{"formula": "gallium mononitride", "case": "lithium substituting for gallium (Li_Ga), charge -1, spin 1/2, about C3v symmetry, nucleus: Ga with 4 N at 1.93 to 1.96 Å, 1.94 Å from the atom with the most spin, mean of 3 alike", "xc": "PBEsol on HSE06 geometries", "⁶⁹Ga nuclear quadrupole coupling eQV_zz/h [MHz]": 13.8, "spin density integrated over the atom's Voronoi cell [electrons]": -0.002}